C6H9FO4 (P212121), at 2 GPa by PET-MAD-S 1.6+D3(BJ) (machine-learned potential) -> lowest Γ-point phonon frequency excluding acoustic modes (imaginary reported as negative) 55.06 cm^-1
tetragonal ordered Zn₀.₅Hg₀.₅SiP₂ (I4̄, #82) by PET-OMat-S (machine-learned potential) -> lowest Γ-point phonon frequency excluding acoustic modes (imaginary reported as negative) 66.92 cm^-1
triclinic C₁₁H₆ClO₃P (P1̄, #2) by rVV10 -> lowest Γ-point phonon frequency excluding acoustic modes (imaginary reported as negative) 34.54 cm^-1
rhombohedral Al1 Gd2 Rh3 (R3̄m, #166) by hybrid DFT (HSE06) -> lowest Γ-point phonon frequency excluding acoustic modes (imaginary reported as negative) 83.02 cm^-1
monoclinic Mg2 Pb1 Se1 Te4 Zn2 (Cm, #8) by PET-OMat-S+D3(BJ) (machine-learned potential) -> lowest Γ-point phonon frequency excluding acoustic modes (imaginary reported as negative) 18.59 cm^-1
rhombohedral Se3 Sr4 (R3̄m, #166) by rev-vdW-DF2 -> lowest Γ-point phonon frequency excluding acoustic modes (imaginary reported as negative) 44.45 cm^-1
orthorhombic C₁₂H₁₄Ru (P2₁2₁2₁, #19) by PET-OMAD-S+D3(BJ) (machine-learned potential) -> lowest Γ-point phonon frequency excluding acoustic modes (imaginary reported as negative) -66.03 cm^-1
γ-ZrH by DFT (r2SCAN) -> lowest Γ-point phonon frequency excluding acoustic modes (imaginary reported as negative) 150.4 cm^-1
tetragonal Au1 Fe1 Pt6 (P4/mmm, #123) by MACE-MPA-0 (machine-learned potential) -> lowest Γ-point phonon frequency excluding acoustic modes (imaginary reported as negative) 72.69 cm^-1
cubic La3 Ru1 Sn1 (Pm3̄m, #221) by PET-OMat-S (machine-learned potential) -> lowest Γ-point phonon frequency excluding acoustic modes (imaginary reported as negative) -68.96 cm^-1
triclinic CH₈N₄O₄Se (P1̄, #2) by MACE-MPA-0+D3(BJ) (machine-learned potential) -> lowest Γ-point phonon frequency excluding acoustic modes (imaginary reported as negative) 46.39 cm^-1
monoclinic Cl4 H2 Si2 (P2₁/c, #14), at p = 6 GPa by rVV10 -> lowest Γ-point phonon frequency excluding acoustic modes (imaginary reported as negative) 61.51 cm^-1
monoclinic C₂H₉N₄O₄As (Cc, #9) by PET-MAD-S 1.6+D3(BJ) (machine-learned potential) -> lowest Γ-point phonon frequency excluding acoustic modes (imaginary reported as negative) 33.15 cm^-1
monoclinic As1 O1 S2 Y3 (C2/m, #12) by MACE-MPA-0 (machine-learned potential) -> lowest Γ-point phonon frequency excluding acoustic modes (imaginary reported as negative) 62.12 cm^-1
orthorhombic Fe1 Pd1 Ta3 (Cmme, #67) by EAM (force field) -> lowest Γ-point phonon frequency excluding acoustic modes (imaginary reported as negative) 28.57 cm^-1
rhombohedral ordered Hg₀.₂₅Cd₀.₇₅S₀.₇₅Te₀.₂₅ (R3m, #160) by PET-MAD-S 1.6 (machine-learned potential) -> lowest Γ-point phonon frequency excluding acoustic modes (imaginary reported as negative) 22.82 cm^-1
V4PbSiN2 (P2/m) by DFT (PBEsol) -> lowest Γ-point phonon frequency excluding acoustic modes (imaginary reported as negative) 49.13 cm^-1
tetragonal Cu2 Ni1 Sn1 (P4/mmm, #123) by DFT (PBEsol) -> lowest Γ-point phonon frequency excluding acoustic modes (imaginary reported as negative) 123.6 cm^-1
V8W (I4/mmm) by DFT (PBEsol) -> lowest Γ-point phonon frequency excluding acoustic modes (imaginary reported as negative) 130.1 cm^-1
cubic Ni1 Ta3 (Pm3̄n, #223) by DFT (PBEsol) -> lowest Γ-point phonon frequency excluding acoustic modes (imaginary reported as negative) 90.14 cm^-1
rhombohedral ordered Rb₁.₅KLi₀.₅Bi (R3̄m, #166) by PET-OMat-S+D3(BJ) (machine-learned potential) -> lowest Γ-point phonon frequency excluding acoustic modes (imaginary reported as negative) 30.48 cm^-1
hexagonal Pu1 Si2 (P6/mmm, #191) by DFT (PBEsol) (remark: not the ground state) -> lowest Γ-point phonon frequency excluding acoustic modes (imaginary reported as negative) 120.2 cm^-1
ZrScP4 (P6/mmm) by PET-OMAD-S (machine-learned potential) -> lowest Γ-point phonon frequency excluding acoustic modes (imaginary reported as negative) 25.27 cm^-1
Pb4Cd2Se5Te (P-3m1) by DFT (PBEsol) -> lowest Γ-point phonon frequency excluding acoustic modes (imaginary reported as negative) 29.30 cm^-1
orthorhombic Cu2 Pb1 Te3 (Imm2, #44) by DFT (PBEsol) -> lowest Γ-point phonon frequency excluding acoustic modes (imaginary reported as negative) 32.61 cm^-1
trigonal Ag1 F6 K1 Pt1 (P312, #149) by DFT (PBEsol) -> lowest Γ-point phonon frequency excluding acoustic modes (imaginary reported as negative) 22.11 cm^-1, average electronic part of the relative permittivity 2.550, orientationally averaged refractive index in the long-wavelength limit 1.597, signed birefringence (n_ε − n_ω) -0.202
cubic Bi4 La3 Li3 (I4̄3d, #220) by MACE-MPA-0 (machine-learned potential) -> lowest Γ-point phonon frequency excluding acoustic modes (imaginary reported as negative) 54.48 cm^-1
hexagonal Co5 Ni1 Pd4 (P6̄m2, #187) by MACE-MPA-0 (machine-learned potential) -> lowest Γ-point phonon frequency excluding acoustic modes (imaginary reported as negative) 33.43 cm^-1
orthorhombic Bi1 Sb1 Si1 Zn1 (I2₁2₁2₁, #24) by DFT (PBEsol) -> lowest Γ-point phonon frequency excluding acoustic modes (imaginary reported as negative) 40.78 cm^-1
tetragonal As1 Sb1 Se1 (P4/nmm, #129) by DFT (r2SCAN) -> lowest Γ-point phonon frequency excluding acoustic modes (imaginary reported as negative) -157.9 cm^-1
Pt3Cu3Ga2 (Pmmm) by hybrid DFT (HSE06) -> lowest Γ-point phonon frequency excluding acoustic modes (imaginary reported as negative) 67.36 cm^-1
alpha-Na₂UO₄, +1.5% [100]/[010] shear strain by DFT (r2SCAN) -> lowest Γ-point phonon frequency excluding acoustic modes (imaginary reported as negative) 57.83 cm^-1, average electronic part of the relative permittivity 3.578, orientationally averaged refractive index in the long-wavelength limit 1.891